Ag₃Pd₄Te (I4/mmm, no. 139), neutral silver on the tellurium site, 32-site supercell; MS-B86bl; density of states within about 0.4 eV of the Fermi level 0.385 states/eV per atom
Ga₂In₂BAs₅(100) surface (I4̄m2, no. 119), 7.9 Å thin film; PBEsol; surface energy 0.55 J/m²